Computed values

r2SCAN gives interstitially incorporated Ni in amorphous GeS₂ (q = 0, average of the lowest-energy sites of the cells) (remark: not checked against measurements; a learned potential made the glass; the guest binds to a flaw of the glass in some cells; the glass settled further in some cells) a solution energy (against bulk Ni) of -0.27 eV and a solution energy (against a free Ni atom) of -4.87 eV.

RPBE//rev-vdW-DF2 predicts that the reaction CH3OH* → CH3* + OH* on Mo(110) precovered with 1.1 PhMe per nm² (surface cell area 1.75 nm²) (remark: not checked against measurements) has a reaction energy (each species adsorbed separately) of -1.58 eV.

binary-encounter-Bethe (BEB) theory on G0W0 levels//ωB97X-D3(BJ) gives gaseous Pd(CO)2 (name: dicarbonylpalladium) (remark: not checked against measurements) a peak total electron-impact ionization cross section of 12.8 Å² and an electron energy at the peak of the ionization cross section of 86 eV.

r²SCAN+rVV10 predicts that the etch step (*Ge)2(*GeBr)GeBr + Cl(g) → (*Ge)2GeBrCl + *GeBr• (Cl• breaking the Ge-Ge dimer bond) on Ge(100)-(2×1), with one Br on each dimer atom (1.28 nm² cell) (remark: this method missed its lab check on barriers; a barrierless path may exist; its electronic state is in doubt; semilocal DFT tends to lower or remove radicals' barriers) has an activation barrier (from the start of the path) of 0.04 eV and an overall barrier (largest rise from any state to a later one) of 0.04 eV.

rev-vdW-DF2 predicts that a parallel bilayer of MoSi2N4 sliding from AbBcBbA BcCaCcB to AbBcBbA CaAbAaC stacking (at -2% biaxial strain, sites lettered from the bottom, anions in capitals) (remark: not checked against measurements; this method probably binds layers somewhat too strongly) has an interlayer binding energy of 22.82 meV/Å², a sliding barrier of 9.65 meV per unit cell and a sliding barrier per area of 1.376 meV/Å².

r2SCAN gives Pt impurity in hexagonal molybdenum monocarbide in P6̄m2 (element-rich limits at μ_i = μ_i(pure element) or where a vacancy formation energy reaches zero, other compounds neglected) (remark: not checked against measurements) an equilibrium activation energy of diffusion as an interstitial, from its most stable site (Mo-rich) of 8.68 eV and an equilibrium activation energy of diffusion as an interstitial, from its most stable site (C-rich) of 9.11 eV.

HSE06 gives Mg on C's site in C in Fd-3m (net spin 2 μB at charge 0 and 1 μB at charge -1) (remark: such values missed their lab check) an emission width at 0 K (hole capture at charge -1) of 0.25 eV.

HSE06-D3(BJ)//r²SCAN+rVV10 gives the etch step (*O)3Si(NH2) + HF(g) → (*O)2SiF(NH2) + *OH (HF breaking the Si-O back bond, with a neighbouring group of the surface as the proton's relay) on α-cristobalite SiO₂(101) with 4.9 NH₂ per 100 Å² (1.63 nm² surface cell) (remark: not checked against measurements; the surface is metastable, as it has a lower form) an adsorption energy before reaction (negative if bound) of -0.69 eV, a reaction energy (from the separated reactants to the product) of -0.16 eV and a reaction energy (from the separated reactants to the product, at the best site found) of -0.42 eV.